First-principles data

| crystal | system | functional | height h of H above the top atoms of the bare surface [angstrom] | distance from the hydrogen atom to its nearest silicon neighbor [angstrom] | distance from the hydrogen atom to its nearest molybdenum neighbor [angstrom] | distance d_H–H to the nearest neighbouring H of the overlayer [angstrom] | AIM atomic charge q_H [e] |
|---|---|---|---|---|---|---|---|
| the transition state for diffusion of H into the Mo/Si-terminated tetragonal MoSi2(110) surface | the most weakly bound atom of an adsorbed layer of 9.3 H atoms/nm² (5 per cell), with the others left on the surface, between its most stable site up to 2.15 Å deep and that 2.15 to 4.3 Å deep | rev-vdW-DF2 | -2.25 | 1.62 | 1.71 | 3.71 | -0.71 |